Calculated properties

crystal	space group	case	functional	remark	result	expt.
KAgO	I4/mmm	-	PBE	-	hole mass (harmonic mean over directions) 3.163 m_e	-
HfSSe	P3m1	+3% biaxial strain in the (0001) plane	PBE0	-	calculated smallest direct gap 2.953 eV	-
ClPSb2	P3m1, trigonal	at a pressure of 6 GPa	PBEsol	-	change in volume -9.841 %	-
C5MoSi4	P3m1, trigonal	+1.5% uniaxial deformation along [0001]	PW91	-	density of states within about 0.2 eV of the Fermi level 0.176 states/eV per atom	-
BiNa	P4/mmm, tetragonal	-	vdW-DF2	-	calculated band gap 0.0 eV	band gap 0 eV (L1_0, a metal, no gap)
Li2CaGeO4	I-42m	-1.5% biaxial strain in the (001) plane	PBEsol	without LO-TO splitting	highest zone-center phonon 712 cm-1	-
Ta2NbTe6	Cm	-	PBE+D3(BJ)	-	density of states within about 0.2 eV of the Fermi level 0.383 states/eV per atom	-
Cd4SSe2Te	P3m1, trigonal	(0001)-plane biaxial strain: -0.75%	PET-OMat-S (machine-learned potential)	-	volume 30 Å³/atom	-
NbS8Sn3	R-3m, rhombohedral	-	r²SCAN	doubtful	density of states within about 0.4 eV of the Fermi level 0.292 states/eV per atom	-
ordered Sn0.125Si0.875	I-42m, tetragonal	-	LDA	-	volume 21 Å³/atom	-
O9Sn2Sr3Zr	Pmm2, orthorhombic	-	MACE-MPA-0 (machine-learned potential)	-	volume 14 Å³/atom	-
Al2B3GaN6	P3m1, trigonal	under +1.5% shear between [11-20] and [1-100]	PBEsol	-	electron effective mass 0.59 m_e	-